| formula | space group | functional | average effective mass of holes [m0] |
|---|---|---|---|
| Si₁₇N₂₁ | C2/m, No. 12 | r2SCAN, averaged at 300 K | 3.62 |